Task: estimate the r2SCAN+rVV10 result for a Br atom (bonded to Al of the surface) of reacted SiBr4 (split into Br3HOSi (with OH from the slab, with no bond to the surface) and Br (on Al)) on amorphous Al2O3 with 7.2 OH per nm² (coverage 0.90 per nm²) (remark: one small patch, and a learned potential made the glass; the surface is metastable, as it has a lower form; other products may be lower).
Answer: Br(adsorbate)-Al(surface) bond distance 2.30 Å and height z (z = 0 at the top heavy atom of the adsorbate-free surface) 0.4 Å

Q: What does rev-vdW-DF2 give for NH2NH adsorbed on Mo(110) precovered with 1.7 PhEt per nm² (1.75 nm² cell, PhEt: ethylbenzene) (remark: the search may have missed a lower arrangement of the layer)?
A: The total net Bader charge summed over the adsorbate atoms is -0.54 e, the adsorption-induced work function change is -0.22 eV and the highest adsorbate normal-mode frequency (harmonic approximation) is 3325 cm⁻¹.